When a neutral Cr vacancy defect in Cr1 Mo2 N1 Pt1 (P4/mmm) (supercell size: 30 atoms, reference: pure elements) is calculated with SevenNet-0 (machine-learned potential), the E_f is 0.1 eV.

We ran HSE12 on the (110) surface of Cs1 F1 I1 (I4/mmm) (film thickness 6.2 Å) and found that its calculated minimum direct band gap is 3.817 eV.

When the (100) surface of Br5 Fr2 Nb1 Se1 (I4mm) (film thickness 7.6 Å) is calculated with r²SCAN, the IP is 6.3 eV.

When the (100) surface of Ru2 Si2 U1 (I4/mmm) (film thickness 6.2 Å) is calculated with LDA (remark: not the ground state; doubtful: it includes the strain energy of another functional's geometry), the surface formation energy is 2.6 J/m².

We ran optB88-vdW on a neutral C vacancy defect in C1 Ge7 (P-43m) (C-rich environment, 32 atoms per supercell) (remark: doubtful: it includes the strain energy of another functional's geometry) and found that its E_f is -0.6 eV.

When the (110) surface of Ca1 F6 He2 Zr1 (Fm-3m) (film thickness 9.0 Å) is calculated with HSE12, the IP is 10.4 eV.

When Al substituting for B in Mn2Co21B6 (Fm-3m) (1 in 6) is calculated with GGA-PBEsol, the energy of substitution is 2.5 eV.

We ran r²SCAN on Al1 Cu4 Ti3 (Pmm2) and found that its near-Fermi-level density of states (DOS, window half-width ≈ 0.4 eV) is 0.626 states/eV per atom.

When Ta9As2Te16 (P1) (close pair) is calculated with HISS, the near-Fermi-level density of states (DOS, window half-width ≈ 0.4 eV) is 0.296 states/eV per atom.

We ran GGA-PBEsol on a neutral Co antisite on the Fe site in Co1 Fe1 Sb2 Ti2 (P-4m2) (24-atom supercell) and found that its near-Fermi-level density of states (DOS, window half-width ≈ 0.4 eV) is 0.948 states/eV per atom, its near-E_F spin polarization is -20.36 %, its net spin magnetisation per cell is 2.407 μB and its maximum spin magnetic moment on a single atom is 0.797 μB.

When a neutral S antisite on the Se site (site 5 of 5) in Nb2 S3 Se5 W2 (Pm) (supercell size: 24 atoms, reference: pure elements) is calculated with rev-vdW-DF2 (remark: doubtful: it includes the strain energy of another functional's geometry), the E_f is -0.6 eV.

When a Pb-for-Ga substitution in Ga1 In1 Mg14 (P4/mmm) (1/4 substitution) is calculated with BEEF-vdW (remark: doubtful: it includes the strain energy of another functional's geometry), the energy of substitution is 0.2 eV.